Formula & Symmetry & System & Method & Remark & Result \\
\hline
o-HfO₂ & Pca2₁, no. 29 & Al on the Hf site (Al_Hf), most stable geometry for each charge state & DD-r2SCAN & not checked against measurements & relaxation volume at charge -1, Fermi level at the top of the valence band -2.4 Å³; relaxation volume at charge -1, Fermi level at the bottom of the conduction band -4.2 Å³; biaxial strain coefficient of the formation energy ((001) plane, tensile strain positive) in charge state -1, Fermi energy at the valence-band maximum 54 meV/%; strain derivative of the defect formation energy under uniaxial tension along [100], charge state -1, Fermi level at the VBM 3 meV/% \\
wurtzite AlN & P63mc & As on Al's site, in its lowest form at each charge & DD-r2SCAN & not checked against measurements & relaxation volume of the defect with charge 0 7.1 Å³; biaxial strain coefficient of the formation energy, (001) plane, tensile strain positive, charge state q = 0 -4 meV/%; dE_f/dε (uniaxial stress ∥ [100], tensile ε > 0, q = 0) -1 meV/% \\
diamond (C) & - & vacancy–vacancy defect pair (Va_C–Va_C), most stable geometry for each charge state & r²SCAN & the spin is unsure & relaxation volume at charge -1, Fermi level at the top of the valence band -0.3 Å³; relaxation volume at charge -1, Fermi level at the bottom of the conduction band -1.1 Å³; biaxial strain coefficient of the defect formation energy ((001) plane, tensile positive), lowest value over all orientations, charge state -1, Fermi energy at the valence-band edge -28 meV/%; largest (most positive) strain derivative of the formation energy among defect orientations, (001) biaxial tension, charge state -1, Fermi level at the valence band maximum 34 meV/%; lowest slope of formation energy vs. tensile strain among defect orientations, uniaxial stress along [110], charge -1, Fermi level at the valence band maximum -54 meV/%; maximum strain derivative of the defect formation energy over orientations, uniaxial tension along [110], charge state -1, Fermi level at the VBM 29 meV/% \\
β-Si3N4 & P63/m & interstitial Au, in its lowest form at each charge & DD-r2SCAN & not checked against measurements & relaxation volume of the defect with charge 0 5.4 Å³ \\
α-Al2O3 & R-3c & Rh on Al's site, in its lowest form at each charge & r²SCAN & not checked against measurements & relaxation volume at charge -1, Fermi level at the top of the valence band 9.6 Å³; relaxation volume at charge -1, Fermi level at the bottom of the conduction band 1.6 Å³ \\
Si & - & As–As defect pair (As_Si–As_Si), most stable geometry for each charge state & HSEsol & the pair may not be bound & relaxation volume at charge +2, Fermi level at the top of the valence band 5.1 Å³; relaxation volume at charge +2, Fermi level at the bottom of the conduction band -0.3 Å³; biaxial strain coefficient of the formation energy ((001) plane, tensile strain positive) in charge state +2, Fermi energy at the valence-band maximum -40 meV/%; strain derivative of the defect formation energy under uniaxial tension along [110], charge state +2, Fermi level at the VBM -18 meV/% \\
wurtzite GaN & P63mc & Ge on Ga's site next to interstitial H, in its lowest form at each charge & DD-r2SCAN & not checked against measurements & relaxation volume of the defect with charge 0 1.8 Å³; biaxial strain coefficient of the formation energy, (001) plane, tensile strain positive, charge state q = 0 -1 meV/%; dE_f/dε for uniaxial stress ∥ [100] (ε > 0 in tension, q = 0, min. over orientations) -16 meV/%; strain derivative of the defect formation energy for uniaxial stress along [100] (tensile strain positive), charge state 0, maximum over defect orientations 8 meV/% \\
Ag & - & Si–vacancy defect pair (Si_Ag–Va_Ag), at the energy minimum of the migration path & RPBE & a rival form or path lies close; the same calculation in PBEsol missed its lab check & V_rel -8.7 Å³ \\